DFT results

According to r2SCAN, a Ti4CoCu3(100) slab [I4mm] (6.4 Å thick film) has a density of states within about 0.2 eV of the Fermi level of 0.831 states/eV per atom.
At the PBEsol level, a CoPdNi2(11-20) slab [P3m1] (5.1 Å thick film) shows a density of states within about 0.2 eV of the Fermi level of 1.485 states/eV per atom, a spin polarisation near the Fermi level of -78.54 % and a largest spin moment on one atom of 2.003 μB.
According to HSE06, a W3RuIr2(101) slab [P4/mmm] (5.4 Å thick film) has a density of states within about 0.2 eV of the Fermi level of 0.584 states/eV per atom.
According to PBEsol, a La2RuSi(11-20) slab [R3m] (8.4 Å thick film) has a density of states within about 0.2 eV of the Fermi level of 1.078 states/eV per atom.